When Sc₃MgN (No. 221) is calculated with PET-OMAD-S (machine-learned potential), the bulk modulus B0 is 94 GPa.